DFT results

Formula	System	Theory	Remark	Energy of removal at the most favourable site found, using surface ligands where any are needed [eV]
HCl-dosed-and-adsorbed Si(100)(2×1)-H (one H atop each dimer atom, 0.8 HCl taken up per nm²)	removal of one surface atom as SiH2(g), A = 1.18 nm² per surface cell	r2SCAN+rVV10	not checked against measurements; a rebuilt layer, which a real surface needn't reach; an upper bound	4.85